α-cristobalite SiO₂ (101) with silanol number αOH = 4.9 nm⁻² (single silanols), C atom (in a molecule with no bond to the surface; bonded to 3 H and C; one of 6 alike) of intact adsorbed SiH2(NHtBu)2, surface coverage 0.61 nm⁻² | PBEsol ΔSCF on r²SCAN+rVV10 geometries (remark: not checked against measurements) | core-level C 1s binding-energy shift (relative to C bonded to 3 H and C in gaseous SiH2(NHtBu)2) 0.22 eV
neutral loss of CO on electron ionization of gaseous Ir(SiH₃)(CO)₃ (products: Ir(SiH₃)(CO)₂⁺ + CO + 2 e⁻) | ωB97M-V//ωB97X-D3(BJ) (remark: not checked against measurements) | thermochemical threshold energy at 0 K 9.52 eV
adsorbed SiCl + adsorbed H → adsorbed HCl + adsorbed Si over Ru(0001) | RPBE//rev-vdW-DF2 (remark: probably too high; only an estimate, as no saddle converged) | activation barrier from the separately adsorbed reactants 1.99 eV
bare (010) surface of β-Ga₂O₃, reaction Ga(hfac)3* + 3 H* (on O) → Ga vacancy holding 3 H + Ga(hfac)3(g) at a top Ga atom (originally bonded to 3 O), in-plane supercell area: 1.37 nm2 | rev-vdW-DF2//r²SCAN+rVV10 (remark: not checked against measurements; crowded by its periodic images; the surface is metastable, as it has a lower form) | desorption energy of the etch product 2.82 eV
gas-phase dissociative ionization e⁻ + MoO2MeCl → MoO2Cl⁺ + CH3 + 2 e⁻ | ωB97M-V//ωB97X-D3(BJ) (remark: not checked against measurements) | thermochemical threshold energy at 0 K 12.36 eV
the gas-phase ion-pair formation e⁻ + B(GeH3)Cl2 → BCl2⁺ + GeH3⁻ + e⁻ | B2GP-PLYP-D3(BJ)//ωB97X-D3(BJ) (remark: not checked against measurements) | thermochemical threshold energy at 0 K 9.24 eV
silicon (Si) in Fd3̄m, struck Si lattice atom, struck atom bonded to 4 Si, 15.7 eV transferred, single event, 144 atoms per cell, 0 K, initial momentum along [-1 -0.32 -0.49], 54° off the direction to a bonded atom, Si lying 4.5 Å downrange at a lateral offset of 0.6 Å | r²SCAN molecular dynamics | potential energy over the perfect crystal's (at 3.26 fs) 0.66 eV | potential energy over the perfect crystal's (at 5.49 fs) 1.61 eV | potential energy over the perfect crystal's (at 7.8 fs) 2.66 eV | potential energy over the perfect crystal's (at 11.46 fs) 3.89 eV | potential energy over the perfect crystal's (at 16.64 fs) 4.68 eV | potential energy over the perfect crystal's (at 25.01 fs) 6.85 eV
loss of NH₂ from TiCl(NH₂)₃ to give TiCl(NH₂)₂ in the gas phase | ωB97M-V//ωB97X-D3(BJ) (remark: not checked against measurements) | bond dissociation energy at 0 K 3.42 eV
4H-silicon carbide in P6₃mc, F in an interstitial position complexed with F in an interstitial position, 4H polytype, charge -1, spin 1/2, about Cs symmetry, nucleus: Si with 4 C at 1.85 to 1.89 Å, 4.36 Å from the atom with the most spin, mean of 2 alike | r²SCAN on HSE06 geometries (remark: this charge is never the stable one) | net spin on the atom (in its Voronoi cell) 0.012 electrons
second transition state in the aqueous cleavage of the Si-Si bond of SiH(SiH3)2-SiH3 (a cluster model of silicon) by HF with H3O⁺, 3 further explicit waters, etchant at 1 mol/L, its parts already together, associative path; at this point: Si-Si breaks and H transfer | B3LYP-D4/C-PCM | Si-Si distance (bond to the leaving group) 3.265 Å | magnitude of the imaginary frequency 187 cm-1
an O vacancy in a stack of monoclinic HfO2(010) between W(110) electrodes, 9.7 Å from the electrode's outer plane at interface 1, in the monoclinic HfO2, at a site bonded to 3 Hf, 9.4×10¹³ per cm² | DFT-r2SCAN (remark: one site in one model; another charge is nearly as low) | charge state at the electrode's Fermi level 1 e | number of Bader electrons that the electrode gains from the defect 0.24 | shortest distance across the vacancy, Hf-Hf 3.44 Å
gas-phase reaction W(iBu)F5 → WF5 + iBu | a collision-limit estimate on r²SCAN-D4//PBE0-D3(BJ) (remark: not checked against measurements) | log10 of an upper bound on the high-pressure rate constant in s⁻¹ (200 °C) -1.5 | log10 of an upper bound on the high-pressure rate constant in s⁻¹ (300 °C) 2.4 | log10 of an upper bound on the high-pressure rate constant in s⁻¹ (400 °C) 5.1
Mg(EtCp)2 adsorbed on bare Cu(111), molecular adsorption, coverage 0.67 nm⁻² | r²SCAN+rVV10 (remark: at best metastable, as a reacted form is lower in r2SCAN+rVV10) | shortest bond from adsorbate C to surface Cu 2.36 Å | largest change in Mg-C bond length on adsorption 0.043 Å | largest change in C-C bond length on adsorption 0.014 Å
Ba-substituted perovskite SrTiO₃ (3 Ba on Sr sites per 4 formula units), lowest arrangement found, (001) film at -3% biaxial strain, space group P4mm, pseudocubic axes a ≤ b | DFT (LDA) (remark: not checked against measurements; for one orientation of the dopants; omits the quantum motion that keeps real SrTiO3 non-polar; includes local shifts around the defects) | mean polar displacement of Ti along a 0.000 Å | mean polar displacement of Ti along b 0.000 Å | mean polar displacement of Ti along c 0.201 Å
indium antimonide (InSb) in F4̄3m, shear displacement of 1/2[11̄0] across the (111) slip plane, shuffle set, 3% tensile strain normal to the slip plane, including work against the constant normal stress | HSE06 on r²SCAN geometries (remark: not checked against measurements; the cell has little or no gap) | unstable stacking fault energy (relaxed only along the normal) 791 mJ/m²
C4* (star) → CCC* + C* on RuAl(100) (Al-terminated), star-C4: three bare carbon atoms around a fourth | harmonic transition-state theory on rev-vdW-DF2 (remark: this method missed its lab check on barriers) | log10 of the forward rate constant in s⁻¹ (200 °C) 9.7 | log10 of the forward rate constant in s⁻¹ (300 °C) 10.4 | log10 of the forward rate constant in s⁻¹ (400 °C) 10.8 | log10 of the backward rate constant in s⁻¹ (300 °C, per site at unit coverages) -1.1
SiHCl₂ adsorbate on TaSi₂(101̄2), Si-terminated | rev-vdW-DF2 (remark: some starts fell apart, so it may be short-lived) | shortest bond from adsorbate Si to surface Si 2.31 Å | shortest bond from adsorbate Si to surface Ta 2.82 Å | shortest bond from adsorbate H to surface Ta 1.99 Å | Cl-Si bond length within the adsorbate 2.07 Å | Si-H bond length within the adsorbate 1.60 Å
the gas-phase reaction Hf(CH2SiMe3)Cl3 → HfCl3 + CH2SiMe3 | PBE0-D3(BJ) (remark: not checked against measurements) | bond dissociation enthalpy at 298 K 332.0 kJ/mol | reaction entropy at 298 K and 1 bar 193 J/(mol K)
niobium (Nb) in Im3̄m, hop of a single Pt impurity into an adjacent Nb vacancy, jump distance 2.86 Å, fractional displacement (0.5, 0.5, 0.5) | RPBE + a wind-force scattering model (remark: the same calculation in r2SCAN missed its lab check; its sign is often wrong in transition metals) | electron-wind coefficient K, the wind's effective charge times the resistivity (negative if pushed along the electron flow) (current along the jump) 55 μΩ cm
TiN(111), with a full layer of O in the places of the next N, surface N atom (bonded to 6 Ti; 2.2 Å below the surface's top heavy atom; one of 12 alike) | r²SCAN on r²SCAN+rVV10 geometries (remark: an idealized termination) | Bader charge of N (ground state) -1.77 e | Bader charge of N (with the core hole, counting its charge) -1.49 e
elementary step chain-C6* → CCCC* + C2* over Ir(111), chain-C6: a chain of bare carbon atoms | harmonic transition-state theory on rev-vdW-DF2 (remark: this method missed its lab check on barriers) | log10 of the forward rate constant in s⁻¹ (200 °C) -8.9 | log10 of the forward rate constant in s⁻¹ (300 °C) -5.2 | log10 of the forward rate constant in s⁻¹ (400 °C) -2.5 | log10 of the backward rate constant in s⁻¹ (300 °C, per site at unit coverages) 1.7
dissociation of TeI₃ into TeI₂ and I in the gas phase | PBE0-D3(BJ)//ωB97X-D3(BJ) (remark: not checked against measurements) | bond dissociation energy at 0 K 0.81 eV
S substituting for Ni at the Σ5 (210)[001] symmetric tilt grain boundary in CsCl-type NiAl, 2.73 solute atoms per nm² | DFT-r2SCAN (remark: the solute changed the boundary's structure) | shortest S-Ni distance 2.19 Å | shortest S-Al distance 2.29 Å | Bader charge of the S solute -1.52 e | expansion normal to the boundary, relative to the clean one 0.21 Å
niobium carbide (NbC) in Fm3̄m, (111) surface plane, one face of a slab cut with steps, 15.5 Å thick, lateral cell 6.34 by 6.34 Å, included angle 60°, Nb lying 2.11 Å under that face's outermost atom | DFT-r2SCAN | Bader charge 1.91 e | shortest Nb-C distance 2.249 Å
amorphous InGaZnO4 of low density (4.75 g/cm³), O atom (bonded to 1 In, 1 Ga and 2 Zn at 1.85 to 2.42 Å), defect-free, quenched sample 6 | HSE06 on r²SCAN geometries (remark: such values missed their lab check; a learned potential made the glass) | quadrupole coupling C_Q of ¹⁷O 2.70 MHz
N vacancy near the pseudomorphic Al₀.₅Ga₀.₅N/GaN(0001) interface, in Al₀.₅Ga₀.₅N, 1.0 Å from interface 1 (GaN (0001), Ga face, against Al₀.₅Ga₀.₅N), 1 Al + 3 Ga neighbours | DFT-HSE06 (remark: one site in one model) | net spin moment (charge state -1) 0.00 μB | shortest distance across the vacancy, Ga-Ga (charge state -1) 2.68 Å
diamond (carbon), Mo substitutional, spin state with total moment 1 μB for defect charge +1 and 2 μB for defect charge 0 | DD-r²SCAN (remark: such values missed their lab check) | relaxation energy (charge +1, from the geometry of charge 0) 0.07 eV | Huang Rhys factor (charge +1, from the geometry of charge 0) 1.2 | effective phonon energy (charge +1, along the +1/0 configuration coordinate) 62 meV | relaxation energy (charge 0, from the geometry of charge +1) 0.12 eV | Huang Rhys factor (charge 0, from the geometry of charge +1) 1.5 | effective phonon energy (charge 0, along the +1/0 configuration coordinate) 78 meV
Gd-substituted Al₀.₆₇Sc₀.₃₃N in the layered hexagonal phase, kept flat, with Gd at 16.7% cation-site occupancy, zero stress, one Al₂₄Sc₁₆Gd₈N₄₈ special quasirandom structure (SQS) | r²SCAN+rVV10 | volume per cation site 24.57 Å³ | c/a ratio 1.276
alpha-alumina, Cr on the Al site, charge 0, spin 3/2, about C3 symmetry, nucleus: Cr with 6 O at 1.94 to 1.99 Å, part of the defect and with the most spin | r²SCAN on HSE06 geometries (remark: not checked against measurements) | quadrupole coupling eQVzz/h of ⁵³Cr -1.17 MHz
gaseous Ir(MeCp), name: (methylcyclopentadienyl)iridium | r²SCAN-D4//ωB97X-D3(BJ) (remark: not checked against measurements; an electronic state is unsure) | vertical ionization energy 6.50 eV
reaction Ni(tmeda)Cl2* → Ni(tmeda)Cl* + Cl* on Ni-terminated δ-Ni2Si(100) (axes b < a < c), tmeda: tetramethylethylenediamine | optB88-vdW//rev-vdW-DF2 (remark: the same calculation in rev-vdW-DF2 missed its lab check) | activation barrier from the adsorbed reactant 0.28 eV | energy of the transition state relative to the gas-phase reactant -2.41 eV
near-interface Ge dangling bond with two Si and one Ge back-bonds at SiO₂ on strain-relaxed Si₀.₇₅Ge₀.₂₅(001), 0.9 Å into the Si0.75Ge0.25 from interface 1, total charge +1, reaction: Ge-H + H on an anion → bare Ge + H2 | DFT-r2SCAN (remark: one path at one site in one model; the same calculation in HSE06 missed its lab check) | reverse barrier 0.46 eV